Computed values

The band of the bend of OH bonded to Si (mixed with the Si-O stretch of OH bonded to Si; the higher in wavenumber of 2 such; 2 modes per cell) at the reacting site after the step Hf-O-H* + HfCl4 → Hf-O-HfCl3* + HCl (earlier: HfCl4 binds at O-H and loses Cl as HCl, then H2O replaces the grafted group's Cl with OH, releasing HCl (three times)) on hydroxylated (101) face of α-cristobalite SiO2 with 4.9 OH nm⁻² present as single silanols (supercell cross-section 1.6 nm²) was studied in PBEsol (remark: such values missed their lab check in r2SCAN+rVV10; the product may have lower forms), where its harmonic freq. (intensity-weighted avg.) equals 926 cm-1.
Within PBEsol, the band of the umbrella of CH3 bonded to Al and Hf (one mode per cell) at the reacting site after the step O-H* + AlMe3 → O-AlMe2* + CH4 on hydroxylated m-HfO2(-111) with 2.3 terminal and 2.3 bridging OH groups per nm² (supercell cross-section 1.3 nm²) (remark: such values missed their lab check in r2SCAN+rVV10; the product may have lower forms) is found to have a harmonic vibrational wavenumber ν̃ of 1209 cm-1.
Within rev-vdW-DF2, the band of the twist of CH2 bonded to C and O (3 modes per cell) at the reacting site after the step O-H* + Si(OEt)4 → O-Si(OEt)3* + EtOH on amorphous InGaZnO4 with a surface OH density of 6.9 nm⁻² (supercell cross-section 1.2 nm²) (remark: such values missed their lab check in r2SCAN+rVV10; one small patch, and a learned potential made the glass; the product may have lower forms) is found to have a harmonic freq. (intensity-weighted avg.) of 1269 cm-1.
Within PBEsol, the band of the symmetric N-H stretch of weakly hydrogen-bonded NH2 bonded to Si (2 modes per cell) at the reacting site after the step N-H* + Mo(NtBu)2(NMe2)2 → N-Mo(NtBu)2(NMe2)* + HNMe2 on β-Si3N4(0001) with surface densities of 6.0 nm⁻² for NH2 and 6.0 nm⁻² for NH (supercell cross-section 1.5 nm²) (remark: such values missed their lab check in r2SCAN+rVV10; the product may have lower forms) is found to have a harmonic freq. (intensity-weighted avg.) of 3377 cm-1.
The band of the bend of CH bonded to two C (mixed with the C-C stretch of CH bonded to two C; the 3rd highest in wavenumber of 7 such; 2 modes per cell) at the reacting site after the step Si-H* + CoCp2 → Si-C5H5* + CoH(C5H5) on hydrogen-terminated silicon (100)-(2×1) with one hydrogen atom at each end of every dimer (supercell cross-section 1.2 nm²) was studied in r2SCAN+rVV10 (remark: the product may have lower forms), where its harmonic freq. (intensity-weighted avg.) equals 1103 cm-1.
Within PBEsol, the band of the Co-S stretch of S bonded to C and three Co (mixed with the motion of the slab's own bonds; the lower in wavenumber of 2 such; one mode per cell) at the reacting site after the step EtSH → SEt* + H* (EtSH dissociates at a bond to H) on pristine Co(0001) slab (supercell cross-section 0.8 nm²) (remark: such values missed their lab check in r2SCAN+rVV10; the product may have lower forms) is found to have a harmonic vibrational wavenumber ν̃ of 343 cm-1.
Within HSE06 at r2SCAN's lattice, a H interstitial paired with a C dopant on a N site in Al1 N1 (charge +1, Cs symmetry, local vibrational mode: the highest of 2, mainly a stretch of C-H) is found to have an ω_harm of 2977 cm-1.
Within r2SCAN, Mg on Si's site next to vanadium (V, which isn't a vacancy) on Si's site in 4H-SiC (space group P63mc) (4H polytype, charge 0, Cs symmetry, local vibrational mode: the 3rd highest of 3, mostly of atoms other than the defect's Mg, in a phonon gap) (remark: its lab check passed, but had no case like this; a nearby empty level may soften the modes too much) is found to have an ω_harm of 653 cm-1, a harmonic frequency calculated in the 96-atom host supercell with one k-point of 659 cm-1 and a vibrational frequency in the harmonic approximation with magnesium-26 rather than magnesium-24 in the defect center of 652 cm-1.
The band of the bend of CH bonded to two C and Ru (the 5th highest in wavenumber of 7 such; one mode per cell) at the reacting site after the step C5H5* → C5H4* + H* (earlier: Cp is adsorbed alone) on pristine Ru(0001) slab (supercell cross-section 1.0 nm²) was studied in r2SCAN+rVV10 (remark: such values missed their lab check in r2SCAN+rVV10; the product may have lower forms), where its harmonic vibrational wavenumber ν̃ equals 873 cm-1 and its harmonic band position after H → D exchange equals 692 cm-1.
Within rev-vdW-DF2, the band of the C-H stretch of CH3 bonded to N (the higher in wavenumber of 2 such; 2 modes per cell) at the reacting site after the step SiMe3* → SiMe2* + Me* (earlier: SiMe3(NMe2) dissociates at its bond to NMe2) on bare Ir(111) (1.0 nm² cell) (remark: such values missed their lab check in r2SCAN+rVV10; the product may have lower forms) is found to have a harmonic freq. (intensity-weighted avg.) of 2925 cm-1.
Within r2SCAN+rVV10, the band of the antisymmetric N-C stretch of CH3 bonded to N (one mode per cell) at the reacting site after the step SiMe3(NMe2) → SiMe3* + NMe2* on bare Ge(100), with buckled dimers (p(2×2)) (1.3 nm² cell) (remark: the product may have lower forms) is found to have a harmonic vibrational wavenumber ν̃ of 1180 cm-1 and a harmonic band position after H → D exchange of 1171 cm-1.
Within PBEsol, the band of the umbrella of CH3 bonded to Si (3 modes per cell) at the reacting site after the step O-H* + SiMe3(NMe2) → O-SiMe3* + HNMe2 on hydroxylated (1-102) face of α-Al2O3 with 4.1 singly coordinated and 4.1 multiply coordinated OH groups per nm² (supercell cross-section 1.2 nm²) (remark: such values missed their lab check in r2SCAN+rVV10; the product may have lower forms) is found to have a harmonic freq. (intensity-weighted avg.) of 1200 cm-1.
The band of the symmetric Mo-C stretch of CH bonded to two C and two Mo (mixed with the Mo-C stretch of CH bonded to two C and Mo; skeletal bend at CH bonded to two C and two Mo; one mode per cell) at the reacting site before the step C5H5* → C5H4* + H* (earlier: Cp is adsorbed alone) on pristine Mo(110) slab (supercell cross-section 1.1 nm²) was studied in r2SCAN+rVV10 (remark: such values missed their lab check in r2SCAN+rVV10), where its harmonic vibrational wavenumber ν̃ equals 356 cm-1 and its harmonic band position after H → D exchange equals 348 cm-1.
A P dopant on a Ge site paired with a B dopant on a Ge site in zincblende Si0.5Ge0.5 (an ordered alloy, charge 0, Cs symmetry, local vibrational mode: the 9th highest of 10, in a phonon gap) was studied in r2SCAN (remark: its lab check passed, but had no case like this), where its ω_harm equals 289 cm-1 and its ω_harm (defect B: ¹¹B → ¹⁰B) equals 291 cm-1.
B on Ga's site next to a vacancy of As in zinc-blende GaAs (space group F-43m) (charge +3, C3v symmetry, local vibrational mode: the 2nd highest of 2) was studied in r2SCAN, where its ω_harm equals 378 cm-1, its harmonic frequency calculated in the 64-atom host supercell with one k-point equals 379 cm-1 and its ω_harm (defect B: ¹¹B → ¹⁰B) equals 395 cm-1.
Within RPBE at r2SCAN's lattice, a N dopant on an O site paired with a Hf dopant on a La site in hexagonal La2O3 (charge 0, at a 4-fold site of O, C3v symmetry, local vibrational mode: the 2nd highest of 3, mainly a stretch of Hf-N) (remark: its lab check passed, but had no case like this) is found to have an ω_harm of 572 cm-1.
Within r2SCAN, a H interstitial paired with a Ga-site vacancy in Ga1 P1 (charge -2, C3v symmetry, local vibrational mode: the 2nd highest of 3, a bend or wag of H across its bond to P, 2-fold degenerate) is found to have an ω_harm of 599 cm-1, a harmonic frequency calculated in the 64-atom host supercell with one k-point of 634 cm-1 and a harmonic vibrational frequency of the deuterated defect (H → D) of 455 cm-1.